Computed values

## hexagonal Hf5Ge3 [P63/mcm, no. 193]
HSE12 results
density of states within about 0.4 eV of the Fermi level: 0.332 states/eV per atom

## orthorhombic Mo5V [Cmmm, no. 65], (100) facet, 6.6 Å film
PET-OMat-S (machine-learned potential) results
surface energy: 2.86 J/m2

## monoclinic AlScN2 [Cm, no. 8], V_N^0 (site 1 of 6), 36-atom cell, from the pure elements
r2SCAN results
formation energy: 4.51 eV

## monoclinic Al2In5As6Sb [Cm, no. 8], H_i^0, 28-atom cell, from the pure elements
OFR2 results
remark: doubtful: it includes the strain energy of another functional's geometry
formation energy: 1.58 eV

## δ-Ni2Al3, Sc_Al (6-fold site), 1 in 18
PBEsol results
density of states within about 0.4 eV of the Fermi level: 0.307 states/eV per atom

## CuHgF5 [P-1]
r2SCAN results
largest spin moment on one atom: 1.056 μB

## rhombohedral RhLa2Se [R-3m, no. 166]
r2SCAN results
density of states within about 0.4 eV of the Fermi level: 0.528 states/eV per atom

## monoclinic In7AsSb6 [Cm, no. 8], Cd_In (site 7 of 7), 1 in 21
HISS results
density of states within about 0.4 eV of the Fermi level: 0.124 states/eV per atom

## BaZrAs2O8 [C2/m], Y substituting for Ba, 1 in 4
N12 results
remark: doubtful: it includes the strain energy of another functional's geometry
substitution energy: 1.72 eV

## tetragonal Zn4SSe3 [I-42m, no. 121], V_Se^0 (site 2 of 2), 32-atom cell, from the pure elements
HSE06 results
remark: doubtful: it includes the strain energy of another functional's geometry
formation energy: 3.62 eV

## orthorhombic In4NiSr [Cmcm, no. 63]
r2SCAN results
formation energy: -0.39 eV/atom

## tetragonal CdPb2SSe2 [I4mm, no. 107], S_Cd^0, 30-atom cell, from the pure elements
PET-OMat-S (machine-learned potential) results
formation energy: 2.08 eV